Calculated properties

gaseous Ga(NEtMe)2⁻, singlet, anion of: bis(ethylmethylamido)gallium by ωB97X-D3(BJ) → shortest distance from the central gallium atom to a ligand nitrogen atom 1.966 Å, maximum centre-to-ligand Ga–N distance 1.976 Å, θ_N-Ga-N 98 deg
gaseous Ga(NH2)(NMe2)2 by PBE0-D3(BJ) → shortest Ga-N bond length (center to ligand) 1.813 Å, d_max(Ga-N), center to ligand 1.819 Å, q(Ga) of the central atom, IAO 0.98 e, QTAIM atomic charge q(Ga) at the central atom 1.68 e